TaWN2 (Imm2)
functional: HSE
atomic volume: 10 Å³ per atom

Sc5Pt4Li (P4/mmm), -0.8% biaxial strain in the (001) plane
functional: r²SCAN
DOS within ~0.2 eV of EF: 0.632 states/eV per atom
mean biaxial stress (tension positive): -1.906 GPa

BaTiSe3 (Pm-3m)
functional: GGA-PBEsol
DOS within ~0.2 eV of EF: 0.363 states/eV per atom
Hill-averaged shear modulus GH: 29.10 GPa
Hill-averaged Young's modulus: 76.33 GPa
elastic tensor component C11: 109.2 GPa
elastic tensor component C12: 46.57 GPa
elastic tensor component C44: 27.71 GPa

BiCu₆In₂Sb (P6̄m2, No. 187)
functional: r²SCAN
atomic volume: 18 Å³ per atom